Simulation summary

According to PBEsol+U, VGaO₄ (Cmcm, #63) (remark: doubtful) has a mean electron mass of 2.62 m_e.